r²SCAN gives Pt incorporated on the Ni sublattice (PtNi) in NiGe in P4/nmm (sublattice concentration 1/16) an electronic DOS in a window of about ±0.4 eV centered on the Fermi energy of 0.317 states/eV per atom.

vdW-DF-cx gives Sb incorporated on the Ge sublattice (SbGe) (site 2 of 3) in W2Nb2Ge3Si5 in Pmm2 (sublattice concentration 1/6) an electronic DOS in a window of about ±0.4 eV centered on the Fermi energy of 0.276 states/eV per atom.

r²SCAN+SOC predicts that InZn4Ba2Ge3 in P-4m2 has an electronic DOS in a window of about ±0.4 eV centered on the Fermi energy of 0.259 states/eV per atom.

r²SCAN gives Ti incorporated on the Zr sublattice (TiZr) in ZrY3O in R-3m (sublattice concentration 1/7) an electronic DOS in a window of about ±0.4 eV centered on the Fermi energy of 0.901 states/eV per atom, an electron spin polarization in an energy window around EF of -11.84 % and a total spin moment per cell of 9.458 μB.

PBEsol gives GaRh2Sc4 in R-3m an electronic DOS in a window of about ±0.4 eV centered on the Fermi energy of 0.648 states/eV per atom.

PBEsol gives a neutral Li vacancy in Li3BaNb4O12 in Im-3 (40-atom cell) an electronic DOS in a window of about ±0.4 eV centered on the Fermi energy of 0.114 states/eV per atom.

N12 predicts that a neutral La vacancy in LaYP2 in P4/mmm (32-atom cell) has an electronic DOS in a window of about ±0.4 eV centered on the Fermi energy of 0.398 states/eV per atom.

vdW-DF3-opt2 predicts that a neutral W vacancy in WPd6In in P4/mmm (32-atom cell) has an electronic DOS in a window of about ±0.4 eV centered on the Fermi energy of 0.460 states/eV per atom.

r²SCAN predicts that Ru incorporated on the Ge sublattice (RuGe) in Fe13Ge3 in Pm-3m (sublattice concentration 1/6) has an electronic DOS in a window of about ±0.4 eV centered on the Fermi energy of 0.594 states/eV per atom, an electron spin polarization in an energy window around EF of -34.10 %, a total spin moment per cell of 68.77 μB and a largest local spin magnetic moment μ_spin of 2.879 μB.

r²SCAN predicts that a neutral Pd antisite on the Te site (PdTe) (site 2 of 2) in PdIrLa4Te2 in P2/m (32 atoms per supercell) has an electronic DOS in a window of about ±0.4 eV centered on the Fermi energy of 0.609 states/eV per atom.

HSE12s predicts that a neutral O interstitial in Hf5Si4 in P-31m (54-atom cell) has an electronic DOS in a window of about ±0.4 eV centered on the Fermi energy of 0.351 states/eV per atom.

HISS gives a neutral Ba interstitial in BaNbAs in P4/nmm (48-atom cell) an electronic DOS in a window of about ±0.4 eV centered on the Fermi energy of 0.382 states/eV per atom.